Q: What does vdW-DF3-opt1 give for Zr2MoGe2 (zirconium molybdenum germanide) in P4/mbm (under biaxial strain of +3% in the (100) plane) (remark: doubtful: the k-mesh, or the interpolation on it, may be too coarse)?
A: The DOS within ~0.2 eV of EF is 0.350 states/eV per atom.

Task: estimate the rev-vdW-DF2 result for Sb3Te4 in R-3m.
Answer: enthalpy of formation -0.07 eV per atom

Q: What does vdW-DF2 give for Ag2Cu5 intermetallic in C2/c (remark: doubtful: it includes the strain energy of another functional's geometry)?
A: The enthalpy of formation is 0.18 eV per atom.

Task: estimate the r²SCAN result for Cs2UO2Cl4 in C2/m (under biaxial strain of +2.25% in the (001) plane).
Answer: calculated E_gap 2.56 eV